First-principles data

| crystal | symmetry | method | plasma frequency [eV] | Fermi-surface rms average of v_F [×10⁵ m/s] | bulk resistivity × electron mean free path [×10⁻¹⁶ Ω m²] | minimum plasma energy ħω_p [eV] | largest principal plasma frequency [eV] | ρ × λ (best axis) [×10⁻¹⁶ Ω m²] |
|---|---|---|---|---|---|---|---|---|
| tetragonal Rh2CrGa | I4/mmm, #139 | r²SCAN | 2.28 | 2.57 | 27.3 | 1.64 | 3.21 | 16.2 |